Task: estimate the PBEsol result for a (100)-oriented tetragonal Ca4Sb2N surface (#139) (thickness t = 9.5 Å).
Answer: surface energy 0.80 J/m²

Task: estimate the SevenNet-l3i5 (machine-learned potential) result for a neutral Sr vacancy defect in tetragonal Sr2Au4AlSn3 (#115) (30-atom supercell, referenced to the pure elements).
Answer: formation energy 2.63 eV